Simulation summary

Formula, Symmetry, Theory, Density of states N(E) averaged over approximately EF ± 0.4 eV [states/eV per atom]
Re2W2SSe7, "Pm, no. 6", rVV10, 0.391